Relaxed structures from a DFT study of these cases:
- C on O's site with added F near the interface of amorphous HfO2 on amorphous InGaZnO4
- C on O's site near the interface of amorphous HfO2 on amorphous InGaZnO4

They can include metastable forms and reference structures, such as a clean host or a free molecule. Learned potentials proposed many of the starting structures, and made any amorphous part.

A periodic cell (CFGa20Hf40In20O159Zn20, net moment 1 μB), relaxed in r2SCAN:
261
Lattice="11 0 0 0 11 0 0 0 26.3517" pbc="T T T"
O 7.882 1.05 0.051
O 6.061 8.407 0.081
In 1.727 9.333 0.221
O 5.18 0.107 0.476
O 4.36 5.728 0.457
Ga 0.868 4.364 0.721
O 3.435 8.287 0.689
In 9.532 2.179 0.891
O 10.375 5.617 0.881
Zn 5.244 2.046 1.009
O 0.217 7.985 1.112
O 7.604 9.792 1.533
Zn 6.986 7.522 1.578
O 7.181 5.445 1.694
In 4.842 9.59 1.827
In 9.691 9.608 1.837
O 0.749 10.315 1.834
In 1.876 1.068 1.897
O 0.753 2.871 1.984
O 1.836 5.391 1.995
Zn 7.269 0.616 2.07
O 3.656 2.176 2.182
Ga 8.995 5.536 2.232
In 3.629 6.628 2.228
O 8.797 7.487 2.278
O 6.63 2.441 2.372
Ga 0.645 6.797 2.467
O 9.274 0.843 2.601
O 9.226 3.682 2.633
O 5.368 7.77 2.768
O 3.194 10.467 2.831
Zn 2.949 3.793 2.886
Zn 6.205 4.24 2.929
O 1.971 7.85 3.143
O 5.833 10.883 3.402
O 4.505 4.904 3.465
O 10.451 5.957 3.633
Ga 1.599 9.645 3.564
Zn 4.221 0.96 3.694
In 0.109 3.882 3.789
Zn 8.145 2.507 3.855
O 10.337 9.336 3.909
O 1.208 0.674 4.06
O 7.677 6.043 4.515
In 9.126 7.653 4.494
In 10.172 0.417 4.564
O 2.002 4.014 4.578
In 5.802 7.243 4.738
Ga 6.83 10.428 4.847
O 3.682 6.872 4.922
O 6.759 3.386 5.001
O 7.299 8.708 4.971
O 8.132 0.772 5.164
O 10.169 2.655 5.16
O 3.749 1.774 5.363
O 2.039 9.484 5.428
In 3.66 4.861 5.523
Ga 7.271 4.903 5.908
In 1.975 0.744 6.041
Zn 5.44 2.252 5.987
Ga 2.978 8.049 6.096
O 5.976 0.157 6.342
O 5.664 5.73 6.337
O 9.944 7.585 6.432
O 10.949 10.832 6.474
O 4.727 8.576 6.668
Zn 0.388 8.886 6.71
Ga 10.604 3.095 6.904
Ga 7.754 1.054 7.04
O 0.125 4.812 7.223
O 8.365 4.978 7.39
O 1.816 7.477 7.381
Ga 4.782 10.25 7.372
O 3.287 4.494 7.523
Ga 9.835 6.132 7.497
O 0.977 1.999 7.592
O 6.477 2.348 7.631
O 3.086 10.888 7.649
O 9.162 2.236 7.742
Zn 5.665 7.154 7.71
O 8.437 10.601 7.922
Zn 1.741 5.641 8.034
In 10.34 0.445 8.43
O 7.234 7.512 8.72
O 0.615 9.579 8.797
In 7.808 3.558 8.957
O 4.467 6.623 9.127
O 5.469 10.652 9.097
Zn 5.446 1.712 9.235
Zn 1.934 2.392 9.169
Ga 4.205 4.646 9.165
O 10.475 6.569 9.232
Ga 2.333 10.162 9.192
In 7.795 9.336 9.508
O 3.869 2.737 9.598
O 6.05 4.617 9.724
O 3.828 9.211 9.811
O 2.457 5.398 10.008
Ga 0.131 8.205 9.967
C 4.724 10.187 10.197
O 2.127 0.559 10.309
O 7 2.124 10.296
O 10.08 0.995 10.399
O 9.314 3.889 10.389
In 6.398 6.58 10.495
Ga 3.268 7.132 10.481
Ga 9.77 5.628 10.695
O 9.554 8.734 10.666
O 1.296 2.858 10.952
O 1.674 8 10.979
In 8.131 0.548 11.2
O 6.787 8.505 11.318
Zn 0.573 0.507 11.517
In 3.253 1.939 11.606
Ga 1.749 4.512 11.589
O 8.258 6.189 11.571
O 4.592 6.715 11.753
Zn 6.572 3.076 11.935
O 0.127 5.345 11.892
Ga 5.614 9.884 11.921
F 5.205 1.566 12.191
O 3.461 4.006 12.164
In 9.905 3.088 12.304
In 8.697 8.163 12.482
O 0.411 9.884 12.563
O 8.055 2.025 12.82
Ga 4.459 5.308 12.887
Ga 1.176 8.267 12.961
O 6.929 10.602 13.027
O 6.145 4.484 13.137
O 4.416 9.25 13.14
O 10.868 1.489 13.171
O 2.685 0.988 13.368
O 2.124 6.674 13.431
O 10.517 7.459 13.408
O 1.209 3.863 13.621
Zn 7.822 5.591 13.624
O 9.487 4.483 13.902
O 7.462 7.475 13.94
Zn 10.408 10.646 13.941
Hf 0.289 5.658 14.118
Zn 5.81 8.257 14.061
Zn 3.308 10.326 14.252
Hf 1.42 2.089 14.487
Hf 7.205 0.921 14.563
O 4.344 5.61 14.719
O 1.903 8.838 14.77
O 5.557 2.247 15.126
O 8.877 10.859 15.082
Hf 3.052 7.18 15.324
Hf 5.644 4.226 15.431
O 0.582 0.238 15.518
O 7.379 5.056 15.574
O 8.348 2.312 15.695
O 4.787 8.208 15.67
O 1.696 5.69 15.814
O 2.835 2.602 15.915
O 10.221 5.918 15.88
O 6.002 10.826 15.864
O 0.032 2.703 15.953
O 3.205 10.77 16.148
Hf 9.181 4.186 16.151
Hf 9.851 1.088 16.454
Hf 4.479 1.224 16.608
Hf 1.287 9.7 16.735
O 7.528 7.8 16.965
O 10.79 8.197 17.116
Hf 6 9.119 17.112
O 2.409 7.84 17.2
O 5.399 4.367 17.377
Hf 0.586 6.353 17.416
Hf 1.724 3.273 17.543
O 10.877 4.29 17.672
O 10.259 10.535 17.73
O 8.307 4.59 17.938
O 5.864 1.535 18.079
Hf 9.022 8.65 18.142
Hf 6.767 6.101 18.206
O 5.18 7.517 18.184
O 9.298 1.904 18.258
O 3.45 2.259 18.328
O 7.551 10.073 18.341
O 2.074 10.233 18.443
O 2.096 5.099 18.563
O 4.876 10.089 18.592
O 0.978 1.909 18.738
Hf 3.506 8.514 19.079
Hf 5.213 3.25 19.193
Hf 9.775 3.695 19.274
O 10.587 6.169 19.316
O 8.138 7.152 19.295
Hf 9.832 0.38 19.625
Hf 6.286 0.29 19.747
Hf 2.571 0.811 19.741
O 5.837 5.287 19.772
O 1.672 7.757 19.76
O 10.008 9.093 19.914
O 6.832 2.525 20.218
O 4.566 1.293 20.432
Hf 1.365 5.747 20.366
O 8.625 4.725 20.528
O 8.153 0.062 20.713
O 0.57 0.181 20.691
O 9.717 2.141 20.743
O 0.366 4.038 20.721
O 4.241 7.624 20.749
O 2.982 9.928 20.672
O 4.133 3.847 20.813
Hf 9.26 6.602 20.96
Hf 0.8 9.115 21.076
O 2.27 2.022 21.401
O 6 9.961 21.478
Hf 4.65 5.732 21.614
Hf 7.502 3.591 21.785
O 0.137 7.033 21.769
Hf 0.377 2.255 21.88
O 7.952 7.821 21.88
O 2.517 5.91 21.994
Hf 4.115 2.35 22.344
O 6.49 5.245 22.32
Hf 4.188 9.232 22.302
Hf 7.923 9.781 22.341
O 2.087 8.675 22.639
O 10.098 9.572 22.552
O 4.016 0.239 22.865
O 6.149 2.44 22.909
O 8.923 5.598 22.867
O 5.099 7.415 23.148
O 4.148 4.306 23.232
O 8.715 2.897 23.255
O 0.613 0.831 23.463
O 0.402 3.415 23.53
Hf 1.521 6.947 23.457
Hf 7.233 6.756 23.593
O 8.515 0.149 23.955
O 7.285 8.801 24.09
O 3.261 2.143 24.319
Hf 9.69 4.417 24.361
Hf 10.389 10.439 24.365
O 3.945 9.284 24.545
O 6.115 0.317 24.575
Hf 7.32 1.986 24.577
O 0.072 6.03 24.604
O 2.939 6.338 24.713
Hf 4.118 0.261 24.888
O 5.884 5.843 24.914
O 0.591 8.644 24.885
Hf 1.197 2.076 25.011
Hf 3.998 4.355 25.197
O 8.475 6.377 25.266
Hf 4.561 7.418 25.344
O 8.237 3.605 25.62
O 5.569 3.081 25.748
Hf 7.257 10.03 25.783
O 10.781 0.819 25.917
O 10.741 3.354 25.931
Hf 10.145 7.296 25.872
O 9.29 9.283 25.906
O 2.251 3.705 26.02
O 2.369 0.407 26.116
Zn 6.84 4.816 26.259

A periodic cell (CFGa20Hf40In20O159Zn20, net moment 1 μB), relaxed in r2SCAN:
261
Lattice="11 0 0 0 11 0 0 0 26.3517" pbc="T T T"
O 7.875 1.051 0.056
O 6.055 8.405 0.106
In 1.73 9.322 0.227
O 4.385 5.712 0.437
O 5.19 0.091 0.465
Ga 0.878 4.347 0.716
O 3.44 8.271 0.669
In 9.531 2.172 0.879
O 10.391 5.611 0.893
Zn 5.238 2.031 0.987
O 0.215 7.975 1.119
O 7.632 9.785 1.535
Zn 6.986 7.502 1.584
O 7.188 5.431 1.689
In 4.85 9.568 1.814
O 0.748 10.305 1.845
In 1.887 1.051 1.895
In 9.701 9.568 1.851
O 0.765 2.853 1.985
O 1.852 5.372 1.988
Zn 7.265 0.602 2.061
O 3.664 2.159 2.19
Ga 9.002 5.522 2.234
In 3.645 6.607 2.203
O 6.625 2.428 2.346
O 8.79 7.464 2.305
Ga 0.657 6.775 2.466
O 9.256 0.88 2.647
O 9.237 3.675 2.636
O 5.37 7.751 2.781
O 3.207 10.448 2.82
Zn 2.954 3.78 2.89
Zn 6.196 4.215 2.897
O 1.991 7.829 3.132
O 5.851 10.863 3.404
O 4.513 4.888 3.464
O 10.468 5.941 3.643
Ga 1.623 9.621 3.568
Zn 4.231 0.939 3.699
Zn 8.158 2.452 3.818
In 0.11 3.855 3.789
O 10.336 9.305 3.918
O 1.235 0.627 4.089
O 7.683 5.993 4.531
In 9.135 7.615 4.515
In 10.202 0.389 4.583
O 2.002 4.001 4.583
In 5.808 7.181 4.745
Ga 6.837 10.383 4.85
O 6.794 3.282 5.002
O 3.695 6.835 4.955
O 7.299 8.657 4.994
O 8.177 0.679 5.222
O 10.215 2.637 5.196
O 3.755 1.729 5.385
O 2.073 9.442 5.43
In 3.655 4.816 5.545
Ga 7.282 4.811 5.888
Zn 5.457 2.172 6.012
In 2.029 0.629 6.08
Ga 3.014 8.025 6.128
O 5.988 0.097 6.347
O 5.652 5.597 6.312
O 9.93 7.528 6.468
O 10.959 10.744 6.488
O 4.766 8.488 6.732
Zn 0.406 8.804 6.761
Ga 10.66 3.057 6.94
Ga 7.766 0.995 7.066
O 0.087 4.775 7.407
O 8.349 4.898 7.393
O 1.832 7.436 7.391
Ga 4.872 10.159 7.485
O 1.023 1.923 7.604
O 3.282 4.48 7.56
Ga 9.774 6.105 7.573
O 6.5 2.294 7.655
Zn 5.568 6.965 7.712
O 3.133 10.73 7.699
O 9.213 2.17 7.761
Zn 1.75 5.612 8.08
O 8.442 10.618 8.091
In 10.415 0.385 8.43
O 7.205 7.285 8.665
O 0.616 9.543 8.832
In 7.831 3.465 8.934
O 5.691 10.499 9.089
Zn 2.064 2.212 9.168
Ga 4.207 4.521 9.23
O 4.531 6.407 9.235
Zn 5.526 1.464 9.28
O 10.272 6.674 9.313
In 7.549 9.203 9.264
Ga 2.396 9.986 9.26
O 3.984 2.651 9.512
O 3.674 8.864 9.947
O 6.116 4.438 10.008
O 2.399 5.381 10.073
Ga 10.909 8.335 10.062
O 2.267 0.453 10.308
O 7.15 1.902 10.256
O 10.184 0.932 10.392
In 6.346 6.556 10.533
Ga 3.16 7.116 10.521
O 9.08 3.939 10.555
O 9.279 9.031 10.576
Ga 9.647 5.678 10.754
O 1.426 2.741 10.946
O 1.409 7.89 11.05
O 6.489 8.709 11.063
Ga 4.92 9.759 11.108
In 8.402 0.658 11.333
Zn 0.74 0.624 11.588
In 3.445 1.928 11.622
Ga 1.689 4.423 11.623
O 8.194 6.4 11.599
C 5.192 0.633 11.75
Zn 6.692 3.283 11.71
O 4.557 6.728 11.841
O 0.005 5.223 11.897
O 3.459 3.988 12.161
In 9.844 3.246 12.478
In 8.578 8.411 12.522
O 0.326 9.954 12.55
O 7.936 2.169 12.848
O 4.088 9.279 12.756
Ga 4.463 5.259 12.909
Ga 1.07 8.324 12.947
O 8.211 10.48 12.985
F 5.631 0.536 13.119
O 6.168 4.51 13.15
O 10.749 1.55 13.177
O 2.568 0.999 13.309
O 10.392 7.486 13.338
O 2.011 6.694 13.447
Zn 5.464 8.225 13.493
O 1.128 3.903 13.595
Zn 7.736 5.78 13.705
O 7.179 7.613 13.799
Zn 10.208 10.706 13.892
O 9.37 4.626 13.984
Hf 0.223 5.731 14.13
Zn 3.222 10.308 14.127
Hf 1.388 2.105 14.477
Hf 7.367 0.977 14.605
O 4.261 5.553 14.731
O 1.815 8.85 14.757
O 5.628 2.294 15.135
Hf 2.975 7.159 15.28
O 4.705 8.236 15.34
Hf 5.661 4.263 15.428
O 8.909 10.887 15.373
O 0.621 0.316 15.511
O 8.385 2.373 15.691
O 7.34 5.219 15.675
O 1.642 5.67 15.828
O 6.081 10.854 15.775
O 2.837 2.614 15.851
O 0.034 2.795 15.927
O 10.192 6.02 15.91
O 3.318 10.745 16.031
Hf 9.181 4.268 16.194
Hf 4.502 1.263 16.54
Hf 9.946 1.15 16.55
Hf 1.288 9.754 16.71
Hf 5.838 9.055 16.791
O 7.51 8.051 16.927
O 2.392 7.866 17.149
O 10.793 8.269 17.133
O 5.374 4.325 17.361
Hf 0.588 6.422 17.445
Hf 1.747 3.359 17.486
O 10.877 4.35 17.65
O 10.457 10.615 17.817
O 5.084 7.424 17.928
O 8.3 4.625 17.961
O 5.837 1.49 18.053
Hf 9.031 8.763 18.139
Hf 6.735 6.12 18.157
O 9.313 1.995 18.289
O 3.457 2.292 18.267
O 2.239 10.287 18.345
O 5.08 9.945 18.526
O 2.105 5.151 18.555
O 7.939 10.409 18.558
O 1.012 2.003 18.684
Hf 3.53 8.514 19.012
Hf 5.205 3.23 19.157
O 8.113 7.194 19.202
Hf 9.817 3.792 19.3
O 10.583 6.137 19.319
Hf 9.658 0.438 19.634
Hf 6.299 0.267 19.748
Hf 2.545 0.854 19.687
O 5.836 5.309 19.717
O 1.655 7.783 19.693
O 9.971 8.941 19.976
O 6.83 2.516 20.17
O 4.545 1.283 20.381
Hf 1.38 5.774 20.374
O 8.628 4.791 20.543
O 0.497 0.181 20.613
O 2.979 9.936 20.616
O 0.414 4.046 20.729
O 4.255 7.611 20.661
O 9.676 2.218 20.757
O 4.148 3.841 20.79
O 8.102 0.179 20.921
Hf 9.256 6.702 20.911
Hf 0.784 9.133 21.042
O 2.259 2.005 21.392
O 5.977 9.931 21.446
Hf 4.673 5.73 21.587
Hf 7.531 3.549 21.736
O 0.158 7.03 21.755
Hf 0.367 2.248 21.868
O 7.897 7.833 21.858
O 2.547 5.939 21.986
Hf 4.117 2.34 22.318
O 6.511 5.209 22.29
Hf 4.173 9.228 22.25
Hf 7.891 9.784 22.388
O 2.074 8.694 22.606
O 10.068 9.555 22.569
O 4.019 0.228 22.839
O 6.154 2.424 22.877
O 8.958 5.653 22.868
O 5.086 7.391 23.092
O 4.149 4.294 23.21
O 8.708 2.903 23.258
O 0.601 0.82 23.449
Hf 1.529 6.965 23.449
O 0.4 3.403 23.519
Hf 7.25 6.728 23.562
O 8.51 0.124 24.009
O 7.257 8.766 24.117
O 3.258 2.125 24.296
Hf 9.689 4.426 24.346
Hf 10.394 10.423 24.368
O 3.956 9.268 24.512
O 6.117 0.307 24.561
Hf 7.306 1.994 24.572
O 0.095 6.024 24.603
O 2.95 6.34 24.704
Hf 4.12 0.244 24.862
O 5.893 5.841 24.885
O 0.607 8.634 24.883
Hf 1.197 2.07 24.996
Hf 4.002 4.351 25.175
O 8.485 6.35 25.272
Hf 4.579 7.419 25.312
O 8.242 3.6 25.619
O 5.571 3.067 25.722
Hf 7.266 10.027 25.786
O 10.789 0.816 25.919
O 10.746 3.354 25.924
Hf 10.154 7.278 25.867
O 9.299 9.258 25.907
O 2.262 3.691 26.009
O 2.378 0.388 26.109
Zn 6.855 4.831 26.24

A periodic cell (CFGa20Hf40In20O159Zn20, charge +2, net moment 1 μB), relaxed in r2SCAN:
261
Lattice="11 0 0 0 11 0 0 0 26.3517" pbc="T T T"
O 7.865 1.072 0.048
O 6.032 8.443 0.104
In 1.7 9.373 0.229
O 4.362 5.742 0.44
O 5.178 0.127 0.473
Ga 0.855 4.403 0.722
O 3.405 8.31 0.683
In 9.51 2.211 0.862
O 10.373 5.67 0.9
Zn 5.223 2.066 0.972
O 0.182 8.022 1.152
O 7.615 9.81 1.543
Zn 6.945 7.531 1.579
O 7.16 5.472 1.68
In 4.835 9.599 1.813
In 1.872 1.103 1.878
In 9.677 9.583 1.867
O 0.728 10.34 1.882
O 0.758 2.901 1.984
O 1.807 5.423 2.033
Zn 7.248 0.627 2.06
O 3.651 2.218 2.179
Ga 8.977 5.578 2.214
In 3.611 6.638 2.178
O 6.601 2.449 2.349
O 8.731 7.494 2.352
Ga 0.631 6.848 2.523
O 9.232 3.746 2.602
O 9.224 0.947 2.658
Zn 6.16 4.234 2.839
O 5.324 7.774 2.797
O 3.213 10.519 2.814
Zn 2.928 3.831 2.885
O 1.989 7.876 3.198
O 5.841 10.885 3.415
O 4.516 4.917 3.483
Ga 1.667 9.69 3.559
Zn 4.254 1.02 3.665
O 10.44 6.02 3.709
Zn 8.18 2.511 3.774
In 0.086 3.918 3.763
O 10.243 9.315 3.977
O 1.215 0.663 4.081
In 10.179 0.411 4.561
O 1.968 3.958 4.601
O 7.652 6 4.616
In 9.036 7.655 4.556
In 5.744 7.074 4.717
Ga 6.805 10.357 4.85
O 6.859 3.272 5.017
O 3.654 6.731 5.041
O 10.145 2.655 5.122
O 7.179 8.618 5.105
O 8.169 0.605 5.252
O 3.779 1.823 5.375
O 2.098 9.518 5.44
In 3.643 4.677 5.578
Zn 5.526 2.172 5.949
In 2.026 0.728 6.028
Ga 7.268 4.789 5.954
Ga 2.915 8 6.059
O 5.963 0.095 6.364
O 5.596 5.497 6.4
O 10.962 10.804 6.505
Zn 0.355 8.895 6.741
Ga 10.626 3.091 6.833
O 9.616 7.761 6.797
O 4.618 8.479 6.803
Ga 7.81 0.987 7.056
O 0.121 4.814 7.241
O 1.663 7.442 7.282
Ga 4.771 10.18 7.371
O 1.011 2.002 7.543
O 8.351 4.936 7.459
O 6.553 2.304 7.627
Ga 9.827 6.08 7.555
O 9.238 2.202 7.741
O 3.173 4.291 7.664
Zn 5.464 6.967 7.706
O 3.132 10.924 7.736
Zn 1.74 5.666 8.056
O 8.492 10.688 8.182
In 10.481 0.516 8.444
In 8.406 8.715 8.625
Zn 2.146 2.781 8.842
O 6.98 7.343 8.823
O 0.626 9.599 8.877
In 7.902 3.436 8.976
O 5.674 10.614 9.012
Zn 5.584 1.636 9.203
Ga 4.309 4.452 9.225
O 4.505 6.297 9.234
Ga 2.382 10.025 9.158
O 10.342 6.659 9.301
O 3.995 2.594 9.586
O 3.558 8.739 9.777
O 6.133 4.341 9.965
O 2.252 5.403 10.001
Ga 0.082 8.295 10.124
C 5.766 10.105 10.237
O 7.186 1.841 10.253
O 10.236 0.884 10.443
O 9.194 3.904 10.538
Ga 3.138 7.025 10.47
O 9.408 8.918 10.519
In 6.349 6.382 10.585
O 6.871 9.68 10.597
O 2.667 0.057 10.715
O 1.472 2.705 10.726
Ga 9.715 5.649 10.745
In 8.376 0.442 11.214
O 1.508 7.889 11.169
Ga 4.08 9.887 11.254
Ga 1.641 4.389 11.549
O 8.239 6.419 11.511
Zn 0.75 0.56 11.65
In 3.322 2.015 11.601
Zn 6.546 3.06 11.807
O 4.585 6.834 11.781
O 0.049 5.252 11.915
O 3.478 4.108 11.992
F 5.255 1.438 12.076
In 9.718 3.154 12.479
In 8.771 8.378 12.542
O 0.285 9.903 12.594
O 7.9 2.03 12.859
Ga 4.434 5.353 12.887
O 6.133 4.537 13.042
O 4.166 9.477 12.972
O 8.254 10.395 12.97
Ga 1.1 8.314 13.058
O 10.786 1.557 13.169
O 2.584 1.05 13.296
O 10.453 7.433 13.403
O 1.236 3.867 13.531
O 2.078 6.706 13.517
O 7.155 7.593 13.534
Zn 7.726 5.746 13.638
Zn 5.562 8.445 13.756
O 9.399 4.603 13.939
Zn 10.165 10.751 13.912
Hf 0.306 5.659 14.135
Zn 3.154 10.409 14.302
Hf 1.383 2.12 14.518
Hf 7.333 1.008 14.638
O 4.299 5.605 14.709
O 1.843 8.874 14.802
O 5.596 2.297 15.1
Hf 5.649 4.272 15.415
Hf 3.024 7.191 15.36
O 8.848 10.915 15.397
O 0.564 0.325 15.517
O 4.734 8.297 15.483
O 7.353 5.185 15.558
O 8.345 2.393 15.701
O 5.976 10.845 15.7
O 2.831 2.658 15.867
O 10.99 2.842 15.884
O 1.687 5.648 15.863
O 10.23 5.992 15.878
Hf 9.17 4.296 16.173
O 3.18 10.84 16.154
Hf 9.901 1.19 16.554
Hf 4.478 1.287 16.568
Hf 1.216 9.76 16.757
O 7.512 7.864 16.901
Hf 5.97 9.155 17.002
O 10.751 8.254 17.117
O 2.361 7.876 17.193
O 5.387 4.392 17.343
Hf 0.573 6.418 17.449
Hf 1.742 3.379 17.516
O 10.859 4.344 17.677
O 10.314 10.608 17.784
O 8.28 4.659 17.931
O 5.852 1.56 18.029
O 5.127 7.547 18.042
Hf 8.977 8.717 18.129
Hf 6.738 6.156 18.172
O 9.262 1.968 18.307
O 3.446 2.329 18.288
O 7.509 10.125 18.289
O 2.069 10.264 18.432
O 4.872 10.105 18.523
O 0.974 1.963 18.642
O 2.091 5.165 18.578
Hf 3.49 8.557 19.048
Hf 5.204 3.287 19.173
Hf 9.775 3.764 19.3
O 10.563 6.198 19.318
O 8.104 7.211 19.26
Hf 6.26 0.305 19.707
Hf 9.804 0.427 19.661
Hf 2.553 0.863 19.705
O 5.81 5.341 19.73
O 1.644 7.799 19.735
O 9.972 9.121 19.915
O 6.818 2.557 20.186
O 4.545 1.325 20.385
Hf 1.352 5.798 20.384
O 8.603 4.784 20.529
O 2.975 9.972 20.644
O 8.115 0.094 20.702
O 0.561 0.231 20.673
O 0.367 4.074 20.714
O 4.236 7.659 20.699
O 9.704 2.193 20.769
O 4.14 3.879 20.799
Hf 9.237 6.67 20.948
Hf 0.784 9.156 21.06
O 2.26 2.065 21.37
O 5.973 9.996 21.452
Hf 4.644 5.773 21.595
Hf 7.482 3.61 21.765
O 0.125 7.076 21.762
Hf 0.376 2.293 21.889
O 7.916 7.871 21.864
O 2.515 5.962 21.995
Hf 4.103 2.383 22.327
O 6.484 5.276 22.298
Hf 4.169 9.271 22.274
Hf 7.887 9.825 22.342
O 10.074 9.618 22.544
O 2.067 8.722 22.621
O 3.999 0.276 22.85
O 6.134 2.462 22.888
O 8.925 5.667 22.864
O 5.075 7.444 23.118
O 4.134 4.336 23.213
O 8.688 2.949 23.254
O 0.6 0.869 23.464
O 0.392 3.456 23.531
Hf 1.512 6.996 23.458
Hf 7.228 6.787 23.576
O 8.498 0.183 23.958
O 7.256 8.829 24.092
O 3.244 2.178 24.312
Hf 9.674 4.459 24.353
Hf 10.372 10.474 24.359
O 3.936 9.314 24.529
O 6.101 0.344 24.567
Hf 7.297 2.022 24.571
O 0.07 6.064 24.605
O 2.93 6.374 24.711
Hf 4.105 0.289 24.872
O 5.878 5.886 24.895
O 0.586 8.676 24.892
Hf 1.184 2.119 25.011
Hf 3.982 4.38 25.177
O 8.472 6.403 25.268
Hf 4.551 7.455 25.314
O 8.233 3.628 25.629
O 5.562 3.11 25.722
Hf 7.248 10.059 25.781
O 10.773 0.856 25.924
O 10.732 3.402 25.93
Hf 10.141 7.325 25.868
O 9.279 9.304 25.901
O 2.242 3.744 26.027
O 2.359 0.434 26.124
Zn 6.837 4.855 26.23
